First-principles data

clean W(110), surface W atom (bonded to 10 W, and to Al of the adsorbate; level with the adsorbate-free surface's top heavy atom; one of 3 alike) beside the adsorbed product of the step AlMe* → Al* + Me* (earlier: AlMe3 monomer dissociates at its bond to Me, then the fragment gives Me to the face), surface coverage 0.88 nm⁻² by r2SCAN ΔSCF on r2SCAN+rVV10 geometries (remark: its lab check passed, but had no case like this; the product may have lower forms) -> W 4f7/2 core-level binding energy relative to EF (calibrated against one experimental peak) 30.96 eV, W 4f7/2 relative binding energy (substrate line set to zero) -0.43 eV, initial-state component of the W 4f7/2 binding energy shift with respect to the substrate line -0.35 eV, final-state contribution to the W 4f7/2 core-level shift relative to the substrate peak -0.08 eV
aminated (001) surface of monoclinic HfO₂ with 3.8 bridging NH₂ and 3.8 bridging OH groups per nm², W atom (in C6O6W; bonded to 6 C) of reacted W(CO)6 (turned into C6H2NO6W (with NH2 from the slab, on Hf)), surface coverage 0.95 nm⁻² by HSE06 ΔSCF on r2SCAN+rVV10 geometries (remark: its lab check passed, but had no case like this; the surface is metastable, as it has a lower form; its calibration, in a metal, may not carry over; other products may be lower; less sure for a transition metal in a compound) -> W 4f7/2 core-level binding energy (CLBE, from the surface's pre-adsorption vacuum level, aligned to one measured peak) 35.64 eV
bare Mo(110), W atom (bonded to 5 Cl, and to 2 Mo of the surface) of intact adsorbed WCl5, coverage 0.89 per nm² by PBEsol ΔSCF on r2SCAN+rVV10 geometries (remark: its lab check passed, but had no case like this; its calibration, in a metal, may not carry over; at best metastable, as a reacted form is lower; less sure for a transition metal in a compound) -> W 4f7/2 core-level binding energy relative to EF (calibrated against one experimental peak) 31.66 eV
W(110)/a-HfO₂/W(110) MIM structure with 6.2 added oxygen atoms per nm², W atom (bonded to 1 H at 1.85 Å, 2 O at 2.14 to 2.18 Å and 6 W at 2.70 to 3.29 Å; bonded to the added H; in the electrode's outer plane) at interstitial H (1.2 Å outside the electrode's outer plane) in a stack by PBEsol ΔSCF on r2SCAN geometries (remark: atoms' shifts narrowly missed their lab check; one small model of the interface; the stack has a lower, rebuilt form) -> Fermi-level-referenced W 4f7/2 binding energy (calibrated with one measured line) 31.54 eV, ΔBE of W 4f (reference: mean line inside the electrode, defect absent) 0.41 eV, initial-state component of the W 4f binding-energy shift, referenced to the average peak position inside the electrode in the defect-free structure 0.49 eV, screening contribution to the W 4f binding-energy shift, referenced to the average inside the electrode of the defect-free stack -0.08 eV
clean Ti(0001), W atom (in Cl4W; bonded to 4 Cl, and to 5 Ti of the surface) of the adsorbed product of the step WCl5 → WCl4* + Cl*, surface coverage 0.84 nm⁻² by r2SCAN ΔSCF on r2SCAN+rVV10 geometries (remark: its lab check passed, but had no case like this; its calibration, in a metal, may not carry over; the product may have lower forms; less sure for a transition metal in a compound) -> W 4f7/2 core-level binding energy relative to EF (calibrated against one experimental peak) 31.19 eV
hydroxylated α-cristobalite SiO₂(101) (single silanols, 4.9 OH/nm²), W atom (in Cl3HW; bonded to H and 3 Cl, and to 2 O of the surface) of the adsorbed product of the step O-WCl4* + AlHMe2 → O-WHCl3* + AlMe2Cl (earlier: WCl5 binds at O-H and loses Cl as HCl), surface coverage 0.61 nm⁻² by PBEsol ΔSCF on r2SCAN+rVV10 geometries (remark: its lab check passed, but had no case like this; its calibration, in a metal, may not carry over; the product may have lower forms; less sure, as electrons probably drifted into a level that the hole pulls down; about the mean of a spin-split line; less sure for a transition metal in a compound) -> W 4f7/2 core-level binding energy (CLBE, from the surface's pre-adsorption vacuum level, aligned to one measured peak) 40.04 eV